Computed values

r2SCAN meta-GGA run on PdMnAs in P6̄2m, #189 finished: μ_Mn = 4.12 μB
r2SCAN+U run on Ca3MgMnO6 in R-3c finished: distance to the convex hull = 0.0 meV atom⁻¹, crystal density = 3.88 g cm⁻³
r2SCAN+U run on Cs4CdNi3F12 in R-3m finished: average Bader charge of Cs = 0.92 e, average Bader charge of Cd = 1.51 e, average Bader charge of Ni = 1.46 e, average Bader charge of F = -0.80 e
r2SCAN meta-GGA run on Zr₃HfC₂Te₂ in P3m1, #156 finished: cell volume per atom = 18.1 Å³ per atom
r2SCAN + spin-orbit coupling run on IrFe₄Hf in F4̄3m, #216 finished: total spin magnetisation (μ₀M_spin) = 1.52 T
r2SCAN+rVV10 run on Sn₂In₂S₅ in C2/m, #12 finished: average electron effective mass = 0.34 m_0
r2SCAN meta-GGA run on CuPd₃La₂Si₄ in P4̄m2, #115 finished: elastic modulus c11 = 213 GPa, elastic modulus c12 = 60.3 GPa, elastic modulus c13 = 98.6 GPa, elastic modulus c33 = 185 GPa, elastic modulus c44 = 71.0 GPa, elastic modulus c66 = 39.3 GPa
r2SCAN+rVV10 run on potassium tetraiodopalladate in I4/mmm, #139 finished: cell volume per atom = 40.5 Å³ per atom
r2SCAN meta-GGA run on CrLa₆O₁₂ in R3̄, #148 finished: bulk modulus B_0 = 128 GPa
r2SCAN meta-GGA run on Rh₆WTi in P6̄m2, #187 finished: ratio of absorption cross-section to particle volume for a small sphere suspended in water at wavelengths of 400 to 700 nm = 5.5 μm²/μm³, ratio of absorption cross-section to particle volume for a small sphere suspended in water at wavelengths of 700 to 1350 nm = 3.1 μm²/μm³
r2SCAN meta-GGA run on GaRh₂Fe₄Si in P4̄m2, #115 finished: computed electronic band gap = 0.00 eV
r2SCAN meta-GGA run on AuPd₄Ni in Pmmm, #47 finished: 3d-projected local density of states at the Fermi level per eV per nickel atom = 0.83, 4d-projected local density of states at the Fermi level per eV per palladium atom = 0.94, 5d-projected local density of states at the Fermi level per eV per gold atom = 0.26
r2SCAN+rVV10 run on Ge₂BF₇ in Pnma, #62 finished: linear pressure coefficient of E_g = -35.5 meV/GPa, computed slope of E_g versus the natural logarithm of volume = 0.81 eV, computed a_V (lowest direct gap) = 0.87 eV, bulk modulus of elasticity = 22.9 GPa
r2SCAN meta-GGA run on Zn₂Ba₅ in C2/c, #15 finished: average Bader charge of Ba = 0.76 e, average Bader charge of Zn = -1.80 e
r2SCAN meta-GGA run on SrRuB₂O₆ in R3̄, #148 finished: minimum boron–oxygen bond distance d_min = 1.37 angstrom, minimum ruthenium–oxygen bond distance d_min = 2.00 angstrom, minimum strontium–oxygen bond distance d_min = 2.53 angstrom
r2SCAN+rVV10 run on ZrInBa₂Se₅ in Cmc2₁, #36 finished: magnetic moment per atom = 0.00 μ_B/atom
r2SCAN meta-GGA run on Ti6AuSb in Pm-3 finished: bulk modulus B_0 = 129 GPa
HSE06 hybrid DFT run on ZnLiRbS₂ in I4̄m2, #119 finished: computed electronic band gap = 3.70 eV
r2SCAN meta-GGA run on GaZnON in Pmc2₁, #26 finished: VB1–VB2 splitting = 0.01 eV
r2SCAN shifted to the HSE06 gap + spin-orbit coupling run on 6H-lead(II) iodide finished: refractive index n (λ → ∞) = 2.58, ion-clamped dielectric constant = 6.63, n at 589 nm = 3.00, long-wavelength Δn = 0.087, birefringence Δn at 589 nm = 0.265, photon energy at which the direct absorption coefficient reaches 1 μm⁻¹ = 2.11 eV; vs experimental value: PbI2 (P-3m1): refractive index 2.7, electronic permittivity 5.9 (along c, infrared reflectivity)
r2SCAN meta-GGA run on CuSr₂O₂I in R3̄m, #166 finished: average Bader charge of Sr = 1.57 e, average Bader charge of Cu = 0.40 e, average Bader charge of O = -1.37 e, average Bader charge of I = -0.79 e
r2SCAN meta-GGA run on Ga₂Zn₅Ag₄ in C2/m, #12 finished: unscreened intraband plasma energy = 6.94 eV, smallest principal value of unscreened ħω_p = 6.75 eV, lowest bulk plasmon energy = 10.68 eV, −Re(ε)/Im(ε) at a wavelength of 633 nm = 1.2, α_s (opaque sample) = 19 %, luminous transmittance of a 10 nm thick film = 15 %
r2SCAN meta-GGA run on Al₂YLa in Fm3̄m, #225 finished: minimum lanthanum–aluminum bond distance d_min = 3.21 angstrom, minimum yttrium–aluminum bond distance d_min = 3.21 angstrom
r2SCAN+U run on NpMnSrO₅ in P1̄, #2 finished: fully spin-polarised energy range at the top of the valence band = 1.52 eV, opposite-spin conduction band edge above the CBM = 0.56 eV